compound & space group & system & method & result & lab value \\
\hline
Pb$_4$SiC$_3$ & P3m1 & - & r2SCAN+rVV10 & D(E) averaged from about 0.2 eV below to about 0.2 eV above E$_F$ 0.293 states/eV per atom & - \\
cementite-type trinickel carbide & - & - & PBEsol & computed electronic band gap 0.00 eV & - \\
hafnium(IV) silicate & Cmmm & - & GW (G0W0 from PBE) & computed electronic band gap 3.86 eV & HfSiO4 (amorphous): band gap 6.0 eV \\
K$_6$CSe & P-6m2 & - & AM05 & computed electronic band gap 0.00 eV & - \\
rocksalt titanium(IV) carbide & Fm-3m & (111)-plane biaxial strain: +1% & GFN1-xTB (tight binding) & E$_{strain}$ 3.017 meV/atom; half-trace of the in-plane stress tensor (compression negative) 4.798 GPa & - \\
MoOSe & P2$_1$3 & - & r2SCAN & computed electronic band gap 0.00 eV & - \\
Ca$_3$Cu$_2$FeO$_6$ & P4/mmm & - & PBEsol & D(E) averaged from about 0.4 eV below to about 0.4 eV above E$_F$ 0.306 states/eV per atom; degree of spin polarisation around E$_F$ -43.90 %; maximum site-projected spin moment 2.764 Bohr magnetons & - \\
LuScSi$_2$O$_7$ & C2 & (100)-plane biaxial strain: +1.2% & r2SCAN & m$_h$* (harmonic average over directions) 2.930 mₑ; E$_{strain}$ 2.479 meV/atom; half-trace of the in-plane stress tensor (compression negative) 2.782 GPa & - \\